orthorhombic Bi2Se3 (Pnma), (100) surface, ending in Se over Bi, from the bulk band edges | HSE | IP: 5.7 eV
Sr2CuF6 (001) (Cmce, no. 64), half a plane of F termination above 2 F and Sr2Cu, from the bulk band edges | r²SCAN | electron affinity χ: 4.5 eV
ordered GaAs0.25P0.75 (100) (P-43m, no. 215), half a plane of Ga termination above 2 P, from the bulk band edges | r²SCAN | electron affinity χ: 3.5 eV
h-BN (P63/mmc), W on B's site, in the growth that favours it most | r2SCAN+rVV10 with HSE06 band edges | defect formation energy at the valence band maximum (q = +3): 2.50 eV | defect formation energy at the valence band maximum (q = +2): 2.29 eV | defect formation energy at the valence band maximum (q = +1): 3.31 eV | defect formation energy at the valence band maximum (q = 0): 6.36 eV | defect formation energy at the valence band maximum (q = -1): 10.12 eV | defect formation energy at the valence band maximum (q = -2): 15.53 eV
Ag2ZnSnS4 (I-42m), Al on Sn's site | r2SCAN with HSE06 band edges | (0/−1) acceptor level above the valence band: 0.10 eV | (0/−1) acceptor level below the conduction band: 1.24 eV
HoCo2In (100) (Pmma, no. 51), half a plane of Co termination above HoCoIn | r²SCAN (remark: 4f moments left out) | Co magnetic moment (topmost sites, within atomic spheres): 2.02 μ_B
Rb2S5 (P212121), (011) surface, ending in Rb (out of Rb2S2) over half a plane of S, RbS2 (out of Rb2S2) and S | r2SCAN+rVV10 | calculated surface gap: 1.16 eV
rock salt magnesium oxide, Zn interstitial migration, q=+2 | HSE | migration barrier in all three dimensions: 0.86 eV